First-principles data

O vacancy in the vicinity of the a-SiO2/a-La2O3 interface, distance to interface 2 = 4.6 Å, in a-SiO2, Si coordination number 2 / TASK (remark: one site in one model; the same calculation in HSE06 missed its lab check) / transition level above valence band of amorphous La2O3 (0/-2): 4.36 eV